Computed values

According to PBEsol, TaVMo2S6Se2 (space group Pm) (remark: doubtful: it includes the strain energy of another functional's geometry) has an energy of mixing from TaMoS3Se and VMoS3Se in the R3m structure of 2.560 meV/atom.